Calculated properties

bare NiSi(010), in the setting Pnma, whose b is the shortest axis, surface Ni atom (bonded to 5 Si, and to Ni of the adsorbate; 0.1 Å below the adsorbate-free surface's top heavy atom) beside reacted Ni(CO)4 (split into C3NiO3 (on Ni and Si) and CO (on Ni)), coverage 0.89 per nm² / r2SCAN ΔSCF on r2SCAN+rVV10 geometries (remark: its lab check passed, but had no case like this; the thin slab distorts; the surface is metastable, as it has a lower form; its calibration, in a metal, may not carry over; other products may be lower) / core-level Ni 2p3/2 binding energy (from the Fermi level, calibrated to one measured line): 853.01 eV
bare NiAl(110), surface Ni atom (bonded to 6 Al and 4 Ni, and to N of the adsorbate; 0.2 Å below the adsorbate-free surface's top heavy atom) beside intact adsorbed Co(CO)3(NO), coverage 1.08 per nm² / r2SCAN ΔSCF on r2SCAN+rVV10 geometries (remark: its lab check passed, but had no case like this) / core-level Ni 2p3/2 binding energy (from the Fermi level, calibrated to one measured line): 853.06 eV / core-level Ni 2p3/2 binding-energy shift (relative to the substrate's own line): 0.19 eV / initial-state part of the Ni 2p3/2 shift (relative to the substrate's own line): 0.27 eV / final-state (screening) part of the Ni 2p3/2 shift (relative to the substrate's own line): -0.08 eV